Simulation summary

Formula, System, Theory, Remark, Internuclear distance r between the attacked lanthanum and the leaving oxygen [Å], Separation between the La under attack and the incoming molecule's attacking H [Å], Distance between the molecule's attacking and transferred hydrogen atoms [Å], Distance between the leaving O and the transferred H [Å]
LaAlO3 (amorphous), "reaction La-O + H2 → La-H + H-O of one molecule with one La-O bond, at one 2.79 Å bond picked for a low transition state, with the attacked La bonded to 6 O, and the leaving O to 4 La at angles of 87°, 127° and 130° to the bond, in the product", r2SCAN+rVV10, a learned potential made the glass; other bonds change too; the attacked bond doesn't fully break, 3.01, 2.57, 1.33, 1.01